Computed values

Formula & Space group & Method & Result & expt. \\
\hline
211 MAX phase Ta2AlC & - & r2SCAN & crystal density 11.67 g/cm³; energy above the convex hull of competing phases 5 meV per atom; cohesive energy per atom 7.37 eV atom⁻¹; total density of states (TDOS) at EF 0.312 per eV per atom & density 11.82 g/cm³ (theoretical density from lattice parameters) \\
Sc3SnN & Pm-3m & r2SCAN & crystal density 5.06 g/cm³; energy above the convex hull of competing phases -10 meV per atom; cohesive energy per atom 5.30 eV atom⁻¹; total density of states (TDOS) at EF 0.57 per eV per atom & - \\
tetragonal NaLaTiO4 & P4/nmm & r2SCAN & crystal density 4.91 g/cm³; energy above the convex hull of competing phases 2 meV per atom; cohesive energy per atom 6.25 eV atom⁻¹ & - \\
tetragonal Y3Ru2Hg & P4/mmm & r2SCAN+rVV10 & crystal density 8.73 g/cm³; energy above the convex hull of competing phases -3 meV per atom; cohesive energy per atom 4.98 eV atom⁻¹; total density of states (TDOS) at EF 0.57 per eV per atom & - \\